Q: What does HSE06 hybrid DFT give for the Sc<sub>Mg</sub>–Al<sub>Mg</sub> complex in B1 MgO (charge +1, spin 1/2, about C2v symmetry, nucleus: O with 1 Al at 1.96 Å and 5 Mg at 2.10 to 2.23 Å, 4.62 Å from the atom with the most spin, mean of 2 alike)?
A: The net p spin on the atom (in its PAW sphere) is 0.001 electrons.

Q: What does rev-vdW-DF2 give for HNMe2 adsorbed on bare tetragonal W2N(001), of the β-Mo2N type (coverage 0.68 per nm², intact) (remark: the same calculation in r2SCAN+rVV10 missed its lab check; the surface is metastable, as it has a lower form)?
A: The adsorption energy (negative if bound) is -1.68 eV.

Q: What does r²SCAN+rVV10 with HSE06 band edges give for the Mn<sub>Hf</sub> defect in 1T-HfS<sub>2</sub> (remark: less sure for a partly filled d or f shell; this method missed its lab check)?
A: The transition level above valence band (0/-1) is 1.05 eV and the transition level below conduction band (0/-1) is 0.81 eV.

Task: estimate the PBEsol on r²SCAN geometries result for vacancy-assisted cadmium migration in RhAl (Pm-3m, cubic) (on Al's site, paired with a vacancy of Al) (remark: not checked against measurements).
Answer: solute-vacancy binding energy (positive if they attract) -0.05 eV

Q: What does r²SCAN ΔSCF on r²SCAN+rVV10 geometries give for a Mo atom (in Cl4Mo; bonded to 4 Cl, and to 5 Cu of the surface) of the adsorbed product of the step MoCl5 → MoCl4* + Cl* on bare Cu(110) (coverage 0.93 per nm²) (remark: its lab check passed, but had no case like this; its calibration, in a metal, may not carry over; the product may have lower forms; about the mean of a spin-split line; less sure for a transition metal in a compound)?
A: The core-level Mo 3d5/2 binding energy (from the Fermi level, calibrated to one measured line) is 228.13 eV.

Task: estimate the B3LYP-D4/C-PCM result for the second transition state in the aqueous oxidation of the Si-Si bond of SiF-Si at a corner of a ten-atom cage cut from silicon and capped with H, as on a (111) face (a cluster model of silicon) by peracetic acid with HF (3 further explicit waters, etchant at 1 mol/L, its parts already together, multistep oxidation; at this point: Si-O forms, Si-Si breaks, O-O breaks and 2 H transfers).
Answer: Si-Si distance (bond to the leaving group) 2.440 Å and magnitude of the imaginary frequency 324 cm-1

Task: estimate the harmonic transition-state theory on RPBE//rev-vdW-DF2 result for the reaction Al(CH3CH(CH2)CH3)(EtCp)* → Al(EtCp)* + CH3CH(CH2)CH3* on Al-terminated Ni2Al3(10-11).
Answer: log10 of the backward rate constant in s⁻¹ (300 °C, per site at unit coverages) -0.8

Q: What does optB88-vdW//rev-vdW-DF2 give for the reaction Zr(CH3C(CH2)CH3)CpCl2* → ZrCpCl2* + CH3C(CH2)CH3* on Al-terminated D023-ZrAl3(110) (remark: the same calculation in rev-vdW-DF2 missed its lab check; a bond is so stretched that an adsorbate may be little more than its pieces)?
A: The activation barrier from the adsorbed reactant is 0.25 eV.

Task: estimate the rev-vdW-DF2 result for atomic F adsorbed on Ru/Si-terminated CsCl-type RuSi(110) precovered with 3.1 Cl per nm² (0.97 nm² cell) (remark: this method missed its lab check on clean surfaces).
Answer: adsorption energy (negative if bound) -4.78 eV and change in adsorption energy from the clean surface (positive if weaker) -0.08 eV

Q: What does harmonic transition-state theory on rev-vdW-DF2 give for the reaction Rh(EtCp)(chd)* → Rh(chd)* + (EtCp)* on Rh(111) precovered with 7.6 CO per nm² (1.57 nm² cell, chd: 1,3-cyclohexadiene) (remark: this method missed its lab check on clean surfaces' barriers; a lower path may have been missed; DFT didn't follow the whole path; may be too fast, as any rise to the separated fragments isn't counted)?
A: The log10 of the forward rate constant in s⁻¹ (200 °C) is 7.4, the log10 of the forward rate constant in s⁻¹ (300 °C) is 8.1 and the log10 of the forward rate constant in s⁻¹ (400 °C) is 8.7.

Task: estimate the HSE06 on r²SCAN geometries result for an O atom (bonded to 2 In and 2 Zn; 3.90 Å from the defect) at interstitial H (charge -1; as H on metal; nearest metals In at 1.8 Å, Zn at 2.0 Å, Ga at 2.7 Å, In at 2.8 Å and Zn at 2.9 Å) in amorphous multicomponent oxide with In, Ga and Zn cations in a mole ratio of 3:1:2 (remark: such values missed their lab check; a learned potential made the glass; usually not the lowest form at this charge; includes a lasting rearrangement of the glass).
Answer: quadrupole coupling C_Q of ¹⁷O -4.04 MHz

Task: estimate the r²SCAN+rVV10 result for Co_Pd in free-standing monolayer penta-PdS<sub>2</sub>.
Answer: most stable charge with Fermi level in mid gap 0.00 e

Task: estimate the r²SCAN+rVV10 result for the band of the O-H stretch of weakly hydrogen-bonded OH bonded to Si (the lower in wavenumber of 2 such; 4 modes per cell) at the reacting site after the step O-MoOCl3* + NH3 → O-MoOCl2(NH2)* + HCl (earlier: MoOCl4 binds at O-H and loses Cl as HCl) on α-cristobalite SiO<sub>2</sub>(101) surface with 4.9 single silanol groups per nm² (1.6 nm² cell) (remark: such values missed their lab check in r2SCAN+rVV10; the product may have lower forms; rough for a hydrogen-bonded group).
Answer: anharmonic wavenumber (Morse estimate) 3502 cm-1

Task: estimate the HSE06 hybrid DFT result for the V<sub>B</sub>–O<sub>N</sub> complex in h-BN (P6<sub>3</sub>/mmc, hexagonal) (at the measured lattice, charge 0, spin 1, about C2v symmetry, nucleus: B with 3 N at 1.44 to 1.45 Å, 3.7 Å from the atom with the most spin, mean of 2 alike, the higher in isotropic coupling's size of 2 such) (remark: in a test radical the isotropic part was over 25% off the all-electron value).
Answer: isotropic ¹¹B hyperfine coupling a 4.60 MHz and axial ¹¹B hyperfine coupling b (A∥ = a + 2b) 0.74 MHz

Task: estimate the r²SCAN on r²SCAN+rVV10 geometries result for a polar o-phase (Pca21) Hf<sub>0.5</sub>Zr<sub>0.5</sub>O<sub>2</sub> (111) film with 6 layers of metal ions and vacuum on both sides (polar axis c, Hf and Zr in alternate planes, with 1 × (OH⁻ added on the positive face and H⁺ added on the negative face), doped with 1 Ti for Hf per 45 Å² cell, dopants in the outermost cation layer at the polarization's negative face) (remark: not checked against measurements).
Answer: solution energy (taking up rutile TiO2 and giving off monoclinic HfO2) 0.100 eV per Ti

Q: What does r²SCAN molecular dynamics give for the recoil ejection of AlF from the surface of AlN(10-10) with a single F on each outermost Al and a single H on each outermost N (kick along the outward normal to the group AlF as a whole, which has 3 Al-N bonds to the surface and whose Al lies 1.56 Å below the highest atom, 0.93 nm² cell at 0 K, one trajectory after a recoil of 14.74 eV)?
A: The magnetic moment within the AlF's atomic spheres (at 6.91 fs) is 0.00 μB, the magnetic moment within the AlF's atomic spheres (at 14.17 fs) is 0.00 μB, the magnetic moment within the AlF's atomic spheres (at 22.4 fs) is 0.00 μB, the magnetic moment within the AlF's atomic spheres (at 32.9 fs) is 0.00 μB, the magnetic moment within the AlF's atomic spheres (at 46.4 fs) is 0.16 μB and the magnetic moment within the AlF's atomic spheres (at 62.9 fs) is 0.24 μB.